| compound | space group | case | functional | remark | result |
|---|---|---|---|---|---|
| quartz (SiO2) | P3221 | F_O–Hf_Si pair, μ_tot(q = 0) = 1 μB, μ_tot(q = -1) = 0 μB, q = 0 in a metastable atomic configuration | HISS | one charge is never the lowest (negative U); it has rearranged away from the named sites; one vibration describes it poorly; other motions may carry the capture; such barriers missed their lab check, and real ones can be far lower | activation barrier for capture of a hole at charge -1, Marcus model 0.53 eV |
| Si | - | Pt_Si–Sb_Si pair, spin-polarized, total moment 0 μB at charge state +1 and 1 μB at charge state 0 | DFT-r2SCAN | the carrier changes its orbital on the way; such barriers missed their lab check, and real ones can be far lower | Marcus activation energy for electron capture by the defect in charge state +1 0.21 eV; activation barrier for capture of a hole at charge 0, Marcus model 0.19 eV |
| 4H-SiC | - | N_C–V_C pair, h and k C sites, moment 0 μB for q = +1 and 1 μB for q = 0, metastable structure for q = +1 | DFT-r2SCAN | such barriers missed their lab check, and real ones can be far lower | Marcus activation energy for electron capture by the defect in charge state +1 0.31 eV; activation barrier for capture of a hole at charge 0, Marcus model 0.24 eV |